Simulation summary

HSE06+D3 predicts that a 2D form of IRhSe (P21/m) (2 layers) has a cleavage energy of 0.23 J/m2. r²SCAN+D3(BJ) predicts that a 2D form of PtSSe (P-3m1) (2 layers) has a cleavage energy of 0.48 J/m2.